Simulation summary

Zr2Ni3Si(0001) slab (space group P6_3/mmc, hexagonal) | BEEF-vdW, on RPBE's structures | adsorption energy ΔE_H calculated with the BEEF-vdW functional -0.51 eV
NbNiAs (space group Pnma), (210) surface | BEEF-vdW, on RPBE's structures | adsorption energy ΔE_H calculated with the BEEF-vdW functional -0.56 eV | adsorption energy ΔE_S calculated with the BEEF-vdW functional -2.08 eV | BEEF-vdW adsorption energy difference (H minus S) 1.52 eV
Mo2RuB2(221) slab (space group Pnnm, orthorhombic) | BEEF-vdW, on RPBE's structures | adsorption energy ΔE_H calculated with the BEEF-vdW functional -0.72 eV
SrAu5(11-21) slab (space group P6/mmm, hexagonal) | BEEF-vdW, on RPBE's structures | adsorption energy ΔE_H calculated with the BEEF-vdW functional 0.10 eV | OOH adsorption energy (BEEF-vdW) 2.32 eV | hydrogen adsorption energy minus OOH adsorption energy calculated with the BEEF-vdW functional -2.22 eV
AlB2-type NbB2(10-11) slab (space group P6/mmm, hexagonal) | BEEF-vdW, on RPBE's structures | adsorption energy ΔE_H calculated with the BEEF-vdW functional -0.22 eV
HfTi4Te10(001) slab (space group C2/m, monoclinic), slab: large | BEEF-vdW, on RPBE's structures | adsorption energy ΔE_H calculated with the BEEF-vdW functional 0.86 eV
Pd5InAs(112) slab (space group P4/mmm, tetragonal) | BEEF-vdW, on RPBE's structures | adsorption energy ΔE_H calculated with the BEEF-vdW functional -0.35 eV | adsorption energy ΔE_O calculated with the BEEF-vdW functional 1.31 eV | BEEF-vdW adsorption energy difference (H minus O) -1.66 eV
Y2Ni4Ga3(021) slab (space group Cmce, orthorhombic) | BEEF-vdW, on RPBE's structures | adsorption energy ΔE_H calculated with the BEEF-vdW functional -0.63 eV | CO adsorption energy (BEEF-vdW) -1.82 eV | hydrogen adsorption energy minus CO adsorption energy calculated with the BEEF-vdW functional 1.19 eV
Mg2Zr2Ag(110) slab (space group I4/mmm, tetragonal) | BEEF-vdW, on RPBE's structures | adsorption energy ΔE_H calculated with the BEEF-vdW functional -0.79 eV
TaMo2Be2(110) slab (space group P4/mbm, tetragonal) | BEEF-vdW, on RPBE's structures | adsorption energy ΔE_H calculated with the BEEF-vdW functional -0.89 eV
PrMgSn(101) slab (space group Pnma, orthorhombic), slab: large | BEEF-vdW, on RPBE's structures | adsorption energy ΔE_H calculated with the BEEF-vdW functional -0.66 eV
CsPd2Te3(0001) slab (space group P-3m1, trigonal) | BEEF-vdW, on RPBE's structures (remark: relaxed again to a c axis 7% longer than its try's) | adsorption energy ΔE_H calculated with the BEEF-vdW functional 0.71 eV | adsorption energy ΔE_S calculated with the BEEF-vdW functional 0.22 eV | BEEF-vdW adsorption energy difference (H minus S) 0.49 eV